Formula	Space group	System	Functional	Remark	Result
ScAgO2	P63/mmc	Mg substituting for Ag, 12.5% Mg	PBE	doubtful: the moment doesn't fit the electron count, so bands are partly filled on this k-mesh	net spin moment of the cell 0.810 μB; largest spin moment on one atom 0.030 μB
monoclinic ordered W0.5Mo0.5Se2	#12	-	optB88-vdW	doubtful: it includes the strain energy of another functional's geometry	formation energy -0.60 eV/atom